Computed values

formula	symmetry	case	theory	remark	result
cluster of 3 molybdenum atoms on the (101) face of α-cristobalite SiO2 bearing 4.9 NH2 groups per square nanometer	-	adsorbed without reacting with the surface	PBEsol	the same calculation in r2SCAN+rVV10 missed its lab check; may include a change of the surface itself; rests on an intact structure that is metastable against reacting with the surface; the program warned about an electronic state; the surface is metastable, as it has a lower form	energy of the heaped or upright form less the flat-lying form -0.46 eV
gaseous SiH3Br	-	10 Pa in N2 diluent (100 Pa)	unimolecular rate theory on CCSD(T)//PBE0-D3(BJ)	the same calculation in ωB97M-V missed its lab check on main-group rates	log10 of the total one-step unimolecular decomposition rate in s⁻¹ (100 °C) -23.4; log10 of the total one-step unimolecular decomposition rate in s⁻¹ (200 °C) -15.9; log10 of the total one-step unimolecular decomposition rate in s⁻¹ (300 °C) -11.0; log10 of the total one-step unimolecular decomposition rate in s⁻¹ (400 °C) -7.6; temperature at which the total one-step unimolecular decomposition rate reaches 0.01 s⁻¹ 680 °C
aluminum-doped HfO2 in the polar Pca2_1 phase, Al on 6.25% of cation sites with compensating V_O on 1.56% of O sites	-	biaxially strained (-1%) (111) film, single Hf30Al2O63 SQS, coherent polarization reversal through the tetragonal structure	r2SCAN	not checked against measurements; the tetragonal structure is distorted	switching barrier 41.0 meV per formula unit; energy of the reversed state relative to the start, with the dopants left in place 32.9 meV per formula unit; spontaneous polarization (half the charge switched along c) 42.1 μC/cm²
hydroxylated monoclinic HfO2 (-111) surface with 2.3 terminal OH/nm² and 2.3 bridging OH/nm²	-	etch step *Hf + *OH + HCl(g) → *Hf-Cl + H2O(g) (HCl turning OH into H2O), surface area of 1.31 nm² per cell	r2SCAN+rVV10	not checked against measurements; a better way to the gas may need less; other bonds change too	desorption energy of the gaseous product 3.06 eV
transition state for the gas-phase ligand-exchange reaction SiH2I2 + Al(CH3)3 → SiHI2CH3 + AlH(CH3)2	-	singlet reaction channel	ωB97X-D3(BJ)	-	magnitude of the imaginary frequency 144 cm-1; Si-Al distance (additional bond between the two reactants) 2.60 Å; Si-Al Mayer bond order (additional bond between the two reactants) 0.28; total Hirshfeld charge on the first reactant's atoms -0.10 e
Se on S's site in free-standing monolayer MoSSe (Janus 2H)	-	-	rev-vdW-DF2	-	most stable charge with Fermi level in mid gap 0.00 e
ruthenium (Ru)	No. 194	migration of the O interstitial, along the fastest direction [001], p(O2) = 1 bar, assuming a dilute solution and no compound formation	RPBE + harmonic transition-state theory on rescaled r2SCAN geometries and vibrations	the same calculation in r2SCAN missed its lab check on diffusivities; reaching this path from the most stable site may cost more	log10 of the permeability in atoms/(m s) (100 °C) -17.4; log10 of the permeability in atoms/(m s) (400 °C) -1.8; log10 of the permeability in atoms/(m s) (800 °C) 5.5
bare Mo(110)	-	reaction MoO2Cl2 → MoO2Cl* + Cl* at a full inhibitor layer of hexafluoroacetylacetone (enol) (bound by Hhfac → C5HO2F6* + ½ H2; 2.6 per nm²), less one molecule per cell,, 1.54 nm² cell, gas at 10 Pa	transition-state theory on r2SCAN+rVV10	not checked against measurements; the product can fall back, so it assumes a further step that takes 1 s; with estimated vibrations	log10 of the net rate per site in s⁻¹, ignoring competing reactions (250 °C) 1.0; log10 of the net rate per site in s⁻¹, ignoring competing reactions (400 °C) 0.8; log10 of the net rate per site in s⁻¹, ignoring competing reactions (550 °C) 0.7